Crystal  Symmetry  Case  Method  Remark  Result
MnNi2In3  P4/mmm  at 4.5 GPa  PET-OMat-S (machine-learned potential)  -  volume 15.1 Å³/atom
Ba$_2$YNbO$_6$  Fm$\bar{3}$m  -0.5% [111] uniaxial strain  LDA  doubtful  hole eff. mass (directional harmonic avg.) 1.372 m_e
SnTaS2Te2  P3m1  -  r²SCAN+D3(BJ)  -  E$_{form}$ -0.47 eV atom⁻¹
NpNi$_2$Si$_2$  I4/mmm  -  OFR2  not the ground state  magnetization M 0.73 μ_B/atom